According to EV93, a (101) slab of rutile-type iridium oxide (12.9 Å thick) has a work function of 4.7 eV.